DFT results

Calculations on oxygen interstitial (O_i) in amorphous InGaZnO4 (at a site where it rests at charge 0 as a peroxide ion, with O bonded to Zn at 1.95 Å, Zn at 2.06 Å, and O bonded to Ga at 1.90 Å, In at 2.32 Å) with HISS (remark: a learned potential made the glass; not checked against measurements, and a related check on crystals missed; a single hole may be bound too weakly; one site in one model) yield a (0/−1) acceptor level below the conduction band of 0.12 eV, a (−1/−2) double acceptor level below the conduction band of 2.09 eV, an acceptor ionization energy (0/−1) of 3.27 eV and a (−1/−2) double acceptor level above the valence band of 1.30 eV.